Calculated properties

MACE-MPA-0 (machine-learned potential) predicts that Zn3Si5 (R-3m) has a formation energy from the elements of 0.4 eV per atom.